Simulation summary

* bare Ru(0001) slab, reaction [C4H11O3P]* + Ru(chd)(CO)3 → [C4H11O3P]Ru(chd)(CO)2* + CO (Ru(chd)(CO)3 = tricarbonyl(1,3-cyclohexadiene)ruthenium) at a full inhibitor layer of butylphosphonic acid (bound by BuPO3H2 → PC4H10O3* + ½ H2; 5.7 per nm²), A = 1.57 nm² per cell: rev-vdW-DF2//r2SCAN+rVV10 (remark: not checked against measurements; from a constrained structure, not a true saddle; the reference layer relaxed to a lower form) transition-state energy (relative to the separated reactants) 7.51 eV, activation barrier (from the adsorbed state) 7.92 eV
* a-Si3N4 with an areal density of 4.3 per nm² for NH2 and 4.3 per nm² for NH, reaction [C6H4N3]* + Hf(NMe2)4 → NMe2* + [C6H4N3]Hf(NMe2)3 (Hf(NMe2)4 = tetrakis(dimethylamido)hafnium) at a full inhibitor layer of benzotriazole (bound by benzotriazole + NH2* → C6H4N3* + NH3; 3.4 per nm²), less one molecule per cell,, A = 1.16 nm² per cell: ωB97M-V//r2SCAN+rVV10 (remark: not checked against measurements; from a constrained structure, not a true saddle; its edge-sharing tetrahedra may be unusually reactive; one patch of a glass that a learned potential made; the slab has a lower form; the top may be a constrained point on the way into the layer) transition-state energy (relative to the separated reactants) 0.45 eV
* amorphous SiO2 with 4.1 OH per nm², reaction [C4H7O2]* + MoCl5 → Cl* + [C4H7O2]MoCl4 at a full inhibitor layer of butanoic acid (bound by nPrCOOH + OH* → C4H7O2* + H2O; 3.4 per nm²), 1.45 nm² cell: r2SCAN+rVV10 (remark: not checked against measurements; an unconfirmed saddle; one patch of a glass that a learned potential made; the slab has a lower form) transition-state energy (relative to the separated reactants) 0.63 eV, activation barrier (from the adsorbed state) 1.90 eV
* a-HfO2 with a surface OH coverage of 6.7 per nm², reaction O-[C3H9Si]* + Hf(NMe2)4 → O-Hf(NMe2)3* + [C3H9Si]NMe2 (Hf(NMe2)4 = tetrakis(dimethylamido)hafnium) at a full inhibitor layer of hexamethyldisilazane (bound by SiMe3(NHSiMe3) + H* → SiC3H9* + SiC3H11N; 2.5 per nm²), less one molecule per cell,, A = 1.19 nm² per cell: HSE06-D3(BJ)//r2SCAN+rVV10 (remark: not checked against measurements; from a constrained structure, not a true saddle; one patch of a glass that a learned potential made; other bonds change too) transition-state energy (relative to the separated reactants) -0.18 eV, activation barrier (from the adsorbed state) 1.05 eV
* bare Cu(111) slab, reaction Ru(EtCp)2 → Ru(EtCp)* + EtCp* (Ru(EtCp)2 = bis(ethylcyclopentadienyl)ruthenium) at a full inhibitor layer of iodoethane (bound by EtI → C2H5* + I*; 2.7 per nm²), A = 1.48 nm² per cell: optB88-vdW//r2SCAN+rVV10 (remark: not checked against measurements; a surface atom is drawn up, over an unknown barrier; from a constrained structure, not a true saddle) transition-state energy (relative to the separated reactants) 2.06 eV, activation barrier (from the adsorbed state) 2.94 eV, shift of the transition-state energy by the inhibitor (inhibited less uninhibited surface, each at its best site) 2.29 eV
* TiN(100) (clean surface), reaction Ru(tmm)(CO)3 → Ru(tmm)(CO)2* + CO* (Ru(tmm)(CO)3 = tricarbonyl(trimethylenemethane)ruthenium) at a full inhibitor layer of hexanethiol (bound by HexSH → C6H13S* + ½ H2; 5.6 per nm²), A = 1.78 nm² per cell: r2SCAN+rVV10 (remark: not checked against measurements; from a constrained structure, not a true saddle; other bonds change too) transition-state energy (relative to the separated reactants) 6.92 eV, shift of the transition-state energy by the inhibitor (inhibited less uninhibited surface, each at its best site) 7.69 eV
* bare Mo(110), reaction HfCl4 → HfCl3* + Cl* at a full inhibitor layer of butylphosphonic acid (bound by BuPO3H2 → PC4H10O3* + ½ H2; 5.9 per nm²), less one molecule per cell,, 1.54 nm² cell: r2SCAN+rVV10 (remark: not checked against measurements; a lower path may exist; an unconfirmed saddle; the reference layer relaxed to a lower form; the top may be a constrained point on the way into the layer) transition-state energy (relative to the separated reactants) 1.23 eV, activation barrier (from the adsorbed state) 1.63 eV, shift of the transition-state energy by the inhibitor (inhibited less uninhibited surface, each at its best site) 4.41 eV
* a-Al2O3 with a surface OH coverage of 7.2 per nm², reaction [C2H3O2]* + WF6 → F* + [C2H3O2]WF5* at a full inhibitor layer of acetic acid (bound by AcOH + OH* → C2H3O2* + H2O; 5.4 per nm²), A = 1.11 nm² per cell: r2SCAN+rVV10 (remark: not checked against measurements; an unconfirmed saddle; one patch of a glass that a learned potential made; other bonds change too; the reference layer relaxed to a lower form; the slab has a lower form) transition-state energy (relative to the separated reactants) 0.79 eV, activation barrier (from the adsorbed state) 1.35 eV
* bare W(110) slab, reaction HfCl4 → HfCl3* + Cl* at a full inhibitor layer of butanoic acid (bound by nPrCOOH → C4H7O* + O* + ½ H2; 4.0 per nm²), A = 1.48 nm² per cell: optB88-vdW//r2SCAN+rVV10 (remark: not checked against measurements; a lower path may exist; from a constrained structure, not a true saddle; the inhibitors move aside, over an unknown barrier; the top may be a constrained point on the way into the layer) transition-state energy (relative to the separated reactants) -0.77 eV, shift of the transition-state energy by the inhibitor (inhibited less uninhibited surface, each at its best site) 1.67 eV
* amorphous TiO2 with 4.1 OH per nm², reaction O-[C3H9Si]* + Ru(EtCp)2 → O-Ru(EtCp)* + [C3H9Si]EtCp (Ru(EtCp)2 = bis(ethylcyclopentadienyl)ruthenium) at a full inhibitor layer of (dimethylamino)trimethylsilane (bound by SiMe3(NMe2) + H* → SiC3H9* + C2H7N; 3.4 per nm²), 1.46 nm² cell: ωB97M-V//r2SCAN+rVV10 (remark: not checked against measurements; a higher saddle may lie on the way; one patch of a glass that a learned potential made) transition-state energy (relative to the separated reactants) 3.42 eV, activation barrier (from the adsorbed state) 4.28 eV
* amorphous MoO3 with 4.1 OH per nm² (a model of molybdenum's native oxide), reaction O-H* + Hf(NMe2)4 → O-Hf(NMe2)3* + HNMe2 (Hf(NMe2)4 = tetrakis(dimethylamido)hafnium) at a full inhibitor layer of acetic acid (bound by AcOH + OH* → C2H3O2* + H2O; 4.1 per nm²), less one molecule per cell,, 1.46 nm² cell: rev-vdW-DF2//r2SCAN+rVV10 (remark: not checked against measurements; a structure isn't fully relaxed; from a constrained structure, not a true saddle; one patch of a glass that a learned potential made; the reference layer relaxed to a lower form; the true top may be higher) transition-state energy (relative to the separated reactants) -1.18 eV